DFT results

a-SiCN:H with 39 at.% H (modeled as Si$_{36}$N$_{22}$C$_{28}$H$_{54}$), reaction Si-N + CH3OH → Si-OCH3 + H-N of one molecule with one Si-N bond, one 1.75 Å bond picked for low TS energy and forming Si–N–Si angles of 113° and 122°, with 1 H and 3 N on the attacked Si and 3 Si on the leaving N by r²SCAN+rVV10 (remark: not checked against measurements; the glass is a bond-switching model) => energy of the molecular precursor state relative to the gas-phase molecule plus the empty glass -0.59 eV
amorphous porous organosilicate (SiCOH) with a 2:3 molar ratio of methyl groups to silicon (Si$_{27}$C$_{18}$O$_{45}$H$_{54}$ structural model), reaction Si-O + H2O → Si-OH + H-O of one molecule with one Si-O bond, for one representative 1.63 Å Si–O bond, attacked Si coordinated by 3 O and 1 C, leaving O by 2 Si, Si–O–Si angle 133° by r²SCAN on r²SCAN+rVV10 geometries (remark: not checked against measurements; the glass is a bond-switching model) => energy of the molecular precursor state relative to the gas-phase molecule plus the empty glass -0.21 eV
amorphous hydrogenated silicon carbide (a-SiC:H) containing 42 at.% hydrogen (Si$_{40}$C$_{44}$H$_{60}$ model), reaction Si-Si + HCl → Si-Cl + H-Si of one molecule with one Si-Si bond, at one 2.39 Å bond picked as typical, with the attacked Si bonded to 2 C and 2 Si, and the leaving Si to 1 H, 2 C and 1 Si at angles of 98°, 116° and 116° to the bond by rev-vdW-DF2 on r²SCAN+rVV10 geometries (remark: not checked against measurements; the glass is a bond-switching model) => energy of the molecular precursor state relative to the gas-phase molecule plus the empty glass 0.30 eV